| Formula | Case | Method | Remark | O K-edge XANES onset energy at σ = 0.25 Mb [eV] | Center of gravity of the O K-edge absorption from 528 to 548 eV [eV] | Energy of the 1st of 2 peaks in the oxygen K-edge X-ray absorption spectrum [eV] | O K-edge NEXAFS peak energy (2nd peak out of 2) [eV] |
|---|---|---|---|---|---|---|---|
| amorphous InGaZnO4 (a-InGaZnO4) | O atom (of a hydroxyl; neighbours Ga at 1.92 Å (which has 4 O), In at 2.21 Å (6 O), Zn at 2.29 Å (5 O); H at 0.982 Å; 0.98 Å from the defect) at interstitial H (charge +1; as a hydroxyl; nearest metals Zn at 2.2 Å, Ga at 2.3 Å, In at 2.4 Å, In at 2.6 Å and Zn at 2.7 Å), broadening of 1 eV, energy axis shifted so the ZnO peak matches experiment | LAK with a full core hole on r2SCAN geometries | such values missed their lab check; a learned potential made the glass | 533.93 | 539.40 | 536.6 | 540.1 |